When V_O–N complex near the a-SiO2/a-InGaZnO4 interface, model 2 (1.8 angstroms inside the SiO2 (amorphous) from interface 2) is calculated with HISS (remark: one site in one model; the same calculation in HSE06 missed its lab check), the E(+3/+2) − EV, with EV of amorphous InGaZnO4 is 1.03 eV, the E(+2/+1) − EV, with EV of amorphous InGaZnO4 is 1.50 eV, the E(+1/0) − EV, with EV of amorphous InGaZnO4 is 1.87 eV and the E(0/-1) − EV, with EV of amorphous InGaZnO4 is 2.82 eV. We ran TASK on V_O with added N near the a-Al2O3/a-InGaZnO4 interface (2.4 angstroms inside the InGaZnO4 (amorphous) from interface 1) (remark: one site in one model; includes a wider rearrangement of the stack; its depth differs with its charge; the same calculation in HSE06 missed its lab check) and found that its E(+3/+1) − EV, with EV of amorphous InGaZnO4 is 1.03 eV.